Computed values

r²SCAN gives the (111) LaAg$_{2}$In surface (Fm$\bar{3}$m, #225) (top layer La, then Ag) an E$_{vac}$ − E$_{F}$ of 2.2 eV.